{"compound": "Zr2TiSe4", "space_group": "C2/m", "method": "r2SCAN meta-GGA", "ΔE_f [eV per atom]": -1.49}
{"compound": "PuMnBe2H8", "space_group": "P-31m", "method": "r2SCAN meta-GGA", "ΔE_f [eV per atom]": -0.23}
{"compound": "Cs2RbMgCl5", "space_group": "Immm", "method": "r2SCAN+rVV10", "ΔE_f [eV per atom]": -2.29}
{"compound": "Sc2BC2", "space_group": "I4/mmm", "method": "r2SCAN meta-GGA", "ΔE_f [eV per atom]": -0.70}
{"compound": "Y2Pt3AgGa4", "space_group": "P-4m2", "method": "r2SCAN meta-GGA", "ΔE_f [eV per atom]": -0.89}
{"compound": "YScGeO5", "space_group": "C2/c", "method": "r2SCAN meta-GGA", "ΔE_f [eV per atom]": -3.10}
{"compound": "La2EuH8", "space_group": "Immm", "method": "r2SCAN meta-GGA", "ΔE_f [eV per atom]": -0.69}
{"compound": "Rb2Ni2PuS4", "space_group": "C2/m", "method": "r2SCAN meta-GGA", "ΔE_f [eV per atom]": -1.28}
{"compound": "LaPd4Zn2Al", "space_group": "R-3m", "method": "r2SCAN meta-GGA", "ΔE_f [eV per atom]": -0.73}
{"compound": "MgZr4", "space_group": "I4/m", "method": "r2SCAN meta-GGA", "ΔE_f [eV per atom]": 0.06}
{"compound": "Li3PrSb2", "space_group": "P-3m1", "method": "r2SCAN meta-GGA", "ΔE_f [eV per atom]": -1.00}
{"compound": "Ca3NiCu2Al6", "space_group": "R-3m", "method": "r2SCAN meta-GGA", "ΔE_f [eV per atom]": -0.36}
{"compound": "CsVH2Br8", "space_group": "P-1", "method": "r2SCAN+rVV10", "ΔE_f [eV per atom]": -0.82}
{"compound": "calcium metasilicate", "space_group": "P21/c", "measured": "CaSiO3 (wollastonite, P-1): formation enthalpy = -1630 kJ/mol (298 K, derived from reaction equilibria, phase equilibrium experiments)", "method": "r2SCAN meta-GGA", "ΔE_f [eV per atom]": -3.25}
{"compound": "MnGaF5", "space_group": "C2/c", "method": "r2SCAN+U", "ΔE_f [eV per atom]": -2.92}
{"compound": "Hf6CuZn5", "space_group": "Immm", "method": "r2SCAN meta-GGA", "ΔE_f [eV per atom]": -0.20}